DFT results

| compound | symmetry | system | method | remark | result |
|---|---|---|---|---|---|
| elementary step Pt(CH3)(CO)2* + * → Pt(CO)2* + CH3* on Pt(111) | - | - | harmonic transition-state theory on r2SCAN+rVV10//rev-vdW-DF2 | the same calculation in rev-vdW-DF2 missed its lab check on barriers; a ligand is bound by another atom than usual; the barrier may be too low, as DFT didn't follow the whole path; an earlier saddle may be higher | log10 k_fwd (s⁻¹) at 200 °C 7.6; log10 k_fwd (s⁻¹) at 300 °C 8.6; log10 k_fwd (s⁻¹) at 400 °C 9.3 |
| monoclinic HfO2 | P2_1/c | N–Y complex (N_O–Y_Hf), charge +3, spin 1/2, on the O site with 3 Hf at a mean 2.08 Å, about C1 symmetry, nucleus: Y with 6 O at 2.11 to 2.30 Å and 1 N at 2.95 Å, part of the defect, 2.95 Å from the atom with the most spin | DD-PBE0 on HSE06 geometries | the isotropic part lacks core polarization | isotropic HFCC of ⁸⁹Y 0.81 MHz; anisotropic ⁸⁹Y hyperfine parameter b (A∥ = a + 2b) -0.13 MHz |